Task: estimate the r²SCAN result for the (100) surface of Pb2SSe in Fmmm (10.6 Å film).
Answer: surface energy per unit area 0.51 J/m2